Simulation summary

compound  system  functional  remark  result
amorphous In-Ga-Zn oxide (In:Ga:Zn = 2:1:2)  hydroxyl's O at interstitial H (charge +1)  LAK on r²SCAN geometries  such values missed their lab check; a learned potential made the glass; some sites aren't minima in HSE06; some sites include a lasting rearrangement of the glass  unsigned ¹⁷O QCC (C_Q), avg. of 14 sites 5.19 MHz; ¹⁷O C_Q magnitude (min of 14 sites) 3.58 MHz; greatest magnitude of C_Q = e²qQ/h for ¹⁷O among 14 sites 6.98 MHz; ¹⁷O C_Q magnitude std. dev. (1σ, 14 sites) 0.84 MHz; 3-site mean of the magnitude of C_Q = eQV_zz/h for O-17 bound to 2 In and 1 Zn 4.66 MHz; 3-site mean of the magnitude of C_Q = eQV_zz/h for O-17 bound to 1 In and 1 Zn 5.34 MHz
amorphous In-Ga-Zn oxide (In:Ga:Zn = 2:3:1)  O atom (of those within 4 Å) whose 1s level changes most at interstitial H (charge -1)  HSE06 on r²SCAN geometries  such values missed their lab check; a learned potential made the glass; some sites include a lasting rearrangement of the glass; most sites probably have a lower form  unsigned ¹⁷O QCC (C_Q), avg. of 8 sites 4.41 MHz; ¹⁷O C_Q magnitude (min of 8 sites) 2.67 MHz; greatest magnitude of C_Q = e²qQ/h for ¹⁷O among 8 sites 6.72 MHz; ¹⁷O C_Q magnitude std. dev. (1σ, 8 sites) 1.17 MHz
amorphous In-Ga oxide (In:Ga = 1:2)  hydroxyl's O at interstitial H (charge -1; with two electrons trapped on metals)  r²SCAN  such values missed their lab check; a learned potential made the glass; some sites may ionize in a larger cell; most sites include a lasting rearrangement of the glass; most sites are probably less stable than at charge +1  unsigned ¹⁷O QCC (C_Q), avg. of 8 sites 5.88 MHz; ¹⁷O C_Q magnitude (min of 8 sites) 4.69 MHz; greatest magnitude of C_Q = e²qQ/h for ¹⁷O among 8 sites 6.74 MHz; ¹⁷O C_Q magnitude std. dev. (1σ, 8 sites) 0.70 MHz
amorphous ternary oxide containing indium and gallium in a mole ratio of 1 to 1  hydroxyl's O at an O vacancy holding two H (charge +2)  HSE06 on r²SCAN geometries  such values missed their lab check; a learned potential made the glass; some sites aren't minima in HSE06  unsigned ¹⁷O QCC (C_Q), avg. of 4 sites 6.05 MHz; ¹⁷O C_Q magnitude (min of 4 sites) 5.17 MHz; greatest magnitude of C_Q = e²qQ/h for ¹⁷O among 4 sites 7.36 MHz; ¹⁷O C_Q magnitude std. dev. (1σ, 4 sites) 0.97 MHz
low-density amorphous InGaZnO4 (4.75 g/cm³)  hydroxyl's O at interstitial H (charge +1)  r²SCAN  such values missed their lab check; a learned potential made the glass; some sites aren't minima in HSE06; some sites include a lasting rearrangement of the glass  3-site mean of the magnitude of C_Q = eQV_zz/h for O-17 bound to 2 In and 1 Ga 5.17 MHz; 3-site mean of the magnitude of C_Q = eQV_zz/h for O-17 bound to 2 In and 1 Zn 6.16 MHz; size of the quadrupole coupling C_Q of ¹⁷O (mean over the 3 sites where it's bonded to 3 In) 5.33 MHz; 3-site mean of the magnitude of C_Q = eQV_zz/h for O-17 bound to 1 In and 1 Ga 6.57 MHz; size of the quadrupole coupling C_Q of ¹⁷O (mean over the 3 sites where it's bonded to 1 In, 1 Ga and 1 Zn) 5.90 MHz; 7-site mean of the magnitude of C_Q = eQV_zz/h for O-17 bound to 1 In and 2 Zn 5.14 MHz
amorphous ternary oxide containing indium and gallium in a mole ratio of 2 to 1  O atom (of those within 4 Å) whose 1s level changes most at interstitial H (charge -1)  LAK on r²SCAN geometries  such values missed their lab check; a learned potential made the glass; some sites include a lasting rearrangement of the glass; most sites probably have a lower form  unsigned ¹⁷O QCC (C_Q), avg. of 8 sites 4.01 MHz; ¹⁷O C_Q magnitude (min of 8 sites) 2.19 MHz; greatest magnitude of C_Q = e²qQ/h for ¹⁷O among 8 sites 5.54 MHz; ¹⁷O C_Q magnitude std. dev. (1σ, 8 sites) 1.03 MHz
amorphous In-Ga-Zn oxide (In:Ga:Zn = 4:2:3)  O atom (of those within 4 Å) whose 1s level changes most at interstitial H (charge -1)  HSE06 on r²SCAN geometries  such values missed their lab check; a learned potential made the glass; some sites include a lasting rearrangement of the glass; most sites probably have a lower form  unsigned ¹⁷O QCC (C_Q), avg. of 23 sites 3.66 MHz; ¹⁷O C_Q magnitude (min of 23 sites) 1.36 MHz; greatest magnitude of C_Q = e²qQ/h for ¹⁷O among 23 sites 5.91 MHz; ¹⁷O C_Q magnitude std. dev. (1σ, 23 sites) 1.37 MHz
amorphous In-Ga-Zn oxide (In:Ga:Zn = 1:3:2)  O atom (of those within 4 Å) whose 1s level changes most at an O vacancy holding one H (charge +1)  LAK on r²SCAN geometries  such values missed their lab check; a learned potential made the glass  unsigned ¹⁷O QCC (C_Q), avg. of 17 sites 3.80 MHz; ¹⁷O C_Q magnitude (min of 17 sites) 1.34 MHz; greatest magnitude of C_Q = e²qQ/h for ¹⁷O among 17 sites 6.04 MHz; ¹⁷O C_Q magnitude std. dev. (1σ, 17 sites) 1.40 MHz; 5-site mean of the magnitude of C_Q = eQV_zz/h for O-17 bound to 2 Ga and 1 Zn 4.64 MHz; size of the quadrupole coupling C_Q of ¹⁷O (mean over the 3 sites where it's bonded to 3 Ga) 4.67 MHz
amorphous ternary oxide containing indium and zinc in a mole ratio of 2 to 1  O atom (of those within 4 Å) whose 1s level changes most at interstitial H (charge -1)  r²SCAN  such values missed their lab check; a learned potential made the glass; some sites aren't minima in HSE06; most sites probably have a lower form  unsigned ¹⁷O QCC (C_Q), avg. of 8 sites 3.53 MHz; ¹⁷O C_Q magnitude (min of 8 sites) 1.40 MHz; greatest magnitude of C_Q = e²qQ/h for ¹⁷O among 8 sites 5.31 MHz; ¹⁷O C_Q magnitude std. dev. (1σ, 8 sites) 1.44 MHz
amorphous In-Ga-Zn oxide (In:Ga:Zn = 1:4:1)  O atom (of those within 4 Å) whose 1s level changes most at an O vacancy holding one H (charge +1)  HSE06 on r²SCAN geometries  such values missed their lab check; a learned potential made the glass; some sites include a lasting rearrangement of the glass  unsigned ¹⁷O QCC (C_Q), avg. of 6 sites 4.96 MHz; ¹⁷O C_Q magnitude (min of 6 sites) 3.94 MHz; greatest magnitude of C_Q = e²qQ/h for ¹⁷O among 6 sites 6.32 MHz; ¹⁷O C_Q magnitude std. dev. (1σ, 6 sites) 0.86 MHz
amorphous In-Ga-Zn-O (In:Ga:Zn = 1:1:4)  O atom (of those within 4 Å) whose 1s level changes most at an O vacancy holding one H (charge -1; with two electrons trapped on metals)  LAK on r²SCAN geometries  such values missed their lab check; a learned potential made the glass; most sites may ionize in a larger cell; some sites include a lasting rearrangement of the glass; most sites are probably less stable than at charge +1  unsigned ¹⁷O QCC (C_Q), avg. of 12 sites 2.89 MHz; ¹⁷O C_Q magnitude (min of 12 sites) 1.06 MHz; greatest magnitude of C_Q = e²qQ/h for ¹⁷O among 12 sites 4.73 MHz; ¹⁷O C_Q magnitude std. dev. (1σ, 12 sites) 1.00 MHz
amorphous In-Ga-Zn-O (In:Ga:Zn = 2:1:3)  hydroxyl's O at interstitial H (charge -1; with two electrons trapped on metals)  HSE06 on r²SCAN geometries  such values missed their lab check; a learned potential made the glass; most sites may ionize in a larger cell; most sites include a lasting rearrangement of the glass; most sites are probably less stable than at charge +1  unsigned ¹⁷O QCC (C_Q), avg. of 8 sites 4.32 MHz; ¹⁷O C_Q magnitude (min of 8 sites) 1.45 MHz; greatest magnitude of C_Q = e²qQ/h for ¹⁷O among 8 sites 6.64 MHz; ¹⁷O C_Q magnitude std. dev. (1σ, 8 sites) 1.90 MHz
amorphous ternary oxide containing indium and gallium in a mole ratio of 3 to 1  O atom (of those within 4 Å) whose 1s level changes most at an O vacancy (charge 0)  r²SCAN  such values missed their lab check; a learned potential made the glass; some sites may ionize in a larger cell; some sites aren't minima in HSE06; some sites include a lasting rearrangement of the glass  unsigned ¹⁷O QCC (C_Q), avg. of 14 sites 4.40 MHz; ¹⁷O C_Q magnitude (min of 14 sites) 1.43 MHz; greatest magnitude of C_Q = e²qQ/h for ¹⁷O among 14 sites 6.86 MHz; ¹⁷O C_Q magnitude std. dev. (1σ, 14 sites) 1.55 MHz; 5-site mean of the magnitude of C_Q = eQV_zz/h for O-17 bound to 2 In and 1 Ga 5.14 MHz; size of the quadrupole coupling C_Q of ¹⁷O (mean over the 4 sites where it's bonded to 3 In) 4.64 MHz
amorphous In-Ga-Zn-O (In:Ga:Zn = 3:2:1)  hydroxyl's O at interstitial H (charge -1; with two electrons trapped on metals)  r²SCAN  such values missed their lab check; a learned potential made the glass; some sites may ionize in a larger cell; some sites include a lasting rearrangement of the glass; most sites are probably less stable than at charge +1  unsigned ¹⁷O QCC (C_Q), avg. of 8 sites 5.56 MHz; ¹⁷O C_Q magnitude (min of 8 sites) 4.27 MHz; greatest magnitude of C_Q = e²qQ/h for ¹⁷O among 8 sites 6.38 MHz; ¹⁷O C_Q magnitude std. dev. (1σ, 8 sites) 0.84 MHz
amorphous In-Ga oxide (In:Ga = 1:5)  O atom (of those within 4 Å) whose 1s level changes most at an O vacancy (charge +2)  HSE06 on r²SCAN geometries  such values missed their lab check; a learned potential made the glass; some sites aren't minima in HSE06; some sites include a lasting rearrangement of the glass  unsigned ¹⁷O QCC (C_Q), avg. of 8 sites 5.41 MHz; ¹⁷O C_Q magnitude (min of 8 sites) 2.96 MHz; greatest magnitude of C_Q = e²qQ/h for ¹⁷O among 8 sites 7.27 MHz; ¹⁷O C_Q magnitude std. dev. (1σ, 8 sites) 1.60 MHz
amorphous ternary oxide containing indium and zinc in a mole ratio of 1 to 1  O atom (of those within 4 Å) whose 1s level changes most at an O vacancy holding two H (charge 0)  LAK on r²SCAN geometries  such values missed their lab check; a learned potential made the glass; some sites include a lasting rearrangement of the glass  unsigned ¹⁷O QCC (C_Q), avg. of 4 sites 2.36 MHz; ¹⁷O C_Q magnitude (min of 4 sites) 1.80 MHz; greatest magnitude of C_Q = e²qQ/h for ¹⁷O among 4 sites 3.56 MHz; ¹⁷O C_Q magnitude std. dev. (1σ, 4 sites) 0.81 MHz